formula, symmetry, theory, result
YPt6Sn, P4/mmm, DFT (r2SCAN), E_form -0.72 eV per atom
SrAu9Zn3, C2/m, DFT (r2SCAN), volume-normalised absorption cross-section of a small spherical particle in water over 400–700 nm 25 μm²/μm³; volume-normalised absorption cross-section of a small spherical particle in water over 700–1350 nm 3.0 μm²/μm³